Computed values

| Crystal | System | Theory | Remark | Preferred charge state for a Fermi level at the valence band top of amorphous InGaZnO4 [e] | Stable charge q with the Fermi energy at the amorphous InGaZnO4 conduction-band edge [e] |
|---|---|---|---|---|---|
| nitrogen on the oxygen site near the interface of a-Al2O3 on a-InGaZnO4 | within non-crystalline InGaZnO4, 2.5 Å from interface no. 1 | DFT-HSE06 | one site in one model; shallow levels aren't counted; a nearby site is lower; a lower state of another sort isn't counted; includes a wider rearrangement of the stack; its depth differs with its charge | 3 | -1 |
| oxygen vacancy (V_O) close to the interface between amorphous SiO2 and amorphous InGaZnO4 | a-InGaZnO4 side, 5.3 Å from interface 2, local coordination 2 In + 2 Zn | TASK | one site in one model; shallow levels aren't counted; a lower structure may be missing | 2 | 0.00 |